formula	space group	case	method	remark	average electron effective mass [m0]
B2NP	No. 187	at 1 GPa	PBE+D3(BJ)	-	0.10
ordered Si0.5Ge0.5	No. 15	at 1 GPa	r²SCAN	doubtful	0.26
tetragonal BiOBr	-	+1.6% biaxial strain in the (001) plane	PBE+D3(BJ)	-	0.41
schuetteite (Hg3SO6)	No. 152	-1.2% biaxial strain in the (0001) plane	r2SCAN+D3(BJ)	-	0.37
Cs2PbSnBr6	Fm-3m	-	GGA-PBEsol	-	0.14
Ruddlesden-Popper Sr2SnO4	I4/mmm	+2% biaxial strain in the (100) plane, other dimensions held	PBE+D3	-	0.35
magnesium cadmium zinc oxide MgCd3Zn4O8	No. 6	+0.75% uniaxial strain along [001]	GGA-PBEsol	doubtful: the gap is so narrow that the bands may be inverted	0.09
copper indium gallium oxide Cu2InGaO4	No. 164	-	WC	-	0.47